HSE06 predicts that the (11-20) surface of CsKZn2As2 [P-3m1] (4.2 Å film) has a calculated bandgap energy of 1.8 eV.
r2SCAN gives AuBa2 [I4/mmm, No. 139] a unit cell dimension a of 4.062 Å and a lattice parameter c of 15.26 Å.
HSE06 gives NiPdZn10 [Imm2, No. 44] a calculated bandgap energy of 0.0 eV.
r²SCAN+D3(BJ)-ATM predicts that a sheet of Zr2NbSe6 has a work function φ of 5.2 eV.
r2SCAN gives GaOY3 [Cmcm, No. 63] a unit cell dimension a of 3.690 Å, a lattice parameter b of 12.26 Å and a lattice parameter c of 9.358 Å.
r2SCAN gives Ga substituting for Au (GaAu) in AuBa4Sr [P21/m, No. 11] (substituted fraction x = 1/4) (remark: doubtful: the cells may be in different spin or electronic states, so their differences needn't come from the stated change) a relative change in volume per atom of 0.236 %.
TASK gives the neutral Sr vacancy (VSr) (site 1 of 2) in Fe2O9SnSr3 [P-3, No. 147] (45-atom supercell) an electronic density of states near the Fermi level (within about 0.4 eV) of 0.320 states/eV per atom, an electron spin polarization in an energy window around E_F of 18.96 %, a net magnetic moment of the simulation cell (spin only) of 22.83 μB and a maximum atom-resolved spin moment of 3.505 μB.
r2SCAN gives Ag substituting for Au (AgAu) in AuPt3 [C2/m, No. 12] (substituted fraction x = 1/9) an electronic density of states near the Fermi level (within about 0.4 eV) of 1.101 states/eV per atom.